Simulation summary

With PBEsol on r2SCAN+rVV10 geometries, we obtain for rutile TiO2 with 2 Sc_Ti and 1 V_O per 8-f.u. cell (lowest-energy config. found, (110) film strained to match SnO2, s.g. Cm, ideal rutile axes a ≤ b) (remark: not checked against measurements; for one orientation of the dopants) a mean Born effective charge of O along a of -2.66 e, a mean Born effective charge of O along b of -2.66 e and a mean Born effective charge of O along c of -3.07 e.